Calculated properties

| formula | case | functional | result |
|---|---|---|---|
| Ni(CH3N(CH3)CH2C(CH3)O) adspecies on (111)-oriented Ni | - | rev-vdW-DF2 | minimum Ni(ads)-Ni(surf) bond distance 2.34 angstrom; length of the longest C-C bond within the adsorbed species 1.51 angstrom; d(Ni–O) in the adsorbate 2.06 angstrom; d(C–O) in the adsorbate 1.24 angstrom; d(Ni–N) in the adsorbate 2.08 angstrom; d(C–N) in the adsorbate 1.48 angstrom |
| Ni(CH3NC(CH3)NCH2)(Me-amd) adsorbed on Al/Ni-terminated NiAl(110) | Me-amd: N,N'-dimethylacetamidinate | rev-vdW-DF2 | minimum Ni(ads)-Ni(surf) bond distance 2.47 angstrom; shortest adsorbate-to-substrate Ni–Al bond distance 2.49 angstrom; shortest adsorbate-to-substrate C–Ni bond distance 2.00 angstrom; shortest adsorbate-to-substrate N–Al bond distance 1.93 angstrom; shortest adsorbate-to-substrate N–Ni bond distance 2.11 angstrom; longest intra-adsorbate C-N bond length 1.48 angstrom |